ScAgO3 (P63cm) (on the lattice of YAgO3) was studied in PBE, where its mean nearest-neighbour distance equals 2.099 Å and its average of the 7 shortest interatomic distances from the Sc site equals 2.318 Å. PdNiPt2Ge2Si2 (Pm) (sheared by +4.5% between the [100] and [001] axes) was studied in PBEsol, where its mean nearest-neighbour distance equals 2.397 Å, its shortest Ge–neighbor distance in the first coordination shell equals 2.388 Å and its first-shell Ge bond distance (max.) equals 2.634 Å.